First-principles data

compound & space group & case & functional & remark & Voronoi atomic spin population ρ [electrons] \\
\hline
zinc-blende SiGe & F-43m & interstitial F, an ordered alloy, charge 0, spin 1/2, about Cs symmetry, nucleus: Si with 4 Ge at 2.40 to 2.41 Å, 5.99 Å from the atom with the most spin, mean of 6 alike & r2SCAN on HSE06 geometries & this charge is never the stable one & 0.009 \\